Simulation summary

compound	functional	Hill-averaged Poisson ratio	experiment
bcc Sr	PBE	0.279	Sr (fcc, Fm-3m): Poisson's ratio = 0.28 (polycrystal, derived from measured elastic moduli)